An O atom (bonded to 1 In, 1 Ga and 2 Zn; 3.26 Å from the defect) at an O vacancy (charge 0; the missing O was bonded to 1 In, 1 Ga and 2 Zn; nearest metals Ga at 1.7 Å, Zn at 1.7 Å, Zn at 1.9 Å, In at 2.8 Å and Ga at 3.5 Å) in amorphous In-Ga-Zn-O (In:Ga:Zn = 1:3:6) was studied in HSE06 on r2SCAN geometries (remark: such values missed their lab check; a learned potential made the glass), where its ¹⁷O QCC (C_Q) equals -2.39 MHz.
An O atom (bonded to 2 In, 1 Ga and 1 Zn; 3.99 Å from the defect) at an O vacancy holding one H (charge +1; as H on metal; the missing O was bonded to 2 Ga and 2 Zn; nearest metals Ga at 1.8 Å, Ga at 1.9 Å, Zn at 2.6 Å, Zn at 3.3 Å and Zn at 3.6 Å) in InGaZnO<sub>4</sub> in a low-density amorphous state at 5.24 g/cm³ was studied in r2SCAN meta-GGA (remark: such values missed their lab check; a learned potential made the glass), where its ¹⁷O QCC (C_Q) equals 3.12 MHz and its quadrupolar asymmetry equals 0.39.
Within r2SCAN meta-GGA, an O atom (bonded to 4 Zn at 1.94 to 2.02 Å) in amorphous In-Ga-Zn-O (In:Ga:Zn = 1:1:4) (pristine, quenched model 2) (remark: such values missed their lab check; a learned potential made the glass) is found to have a ¹⁷O QCC (C_Q) of 2.67 MHz and a quadrupolar asymmetry of 0.80.
Within HSE06 on r2SCAN geometries, an O atom (bonded to 2 In and 1 Ga; 2.62 Å from the defect) at interstitial H (charge +1; as a hydroxyl; nearest metals Ga at 2.3 Å, Zn at 2.5 Å, Zn at 2.9 Å, In at 3.0 Å and In at 3.1 Å) in amorphous In-Ga-Zn-O (In:Ga:Zn = 2:2:1) (remark: such values missed their lab check; a learned potential made the glass) is found to have a ¹⁷O QCC (C_Q) of -3.67 MHz.
An O atom (bonded to 3 In and 1 Zn; 2.98 Å from the defect) at an O vacancy holding two H (charge 0; as two H on metals; the missing O was bonded to 3 In and 1 Zn; nearest metals In at 2.0 Å, In at 2.5 Å, Zn at 2.5 Å, In at 2.7 Å and In at 2.8 Å) in amorphous In-Ga-Zn-O (In:Ga:Zn = 5:1:3) was studied in HSE06 on r2SCAN geometries (remark: such values missed their lab check; a learned potential made the glass; includes a lasting rearrangement of the glass), where its ¹⁷O QCC (C_Q) equals 1.89 MHz.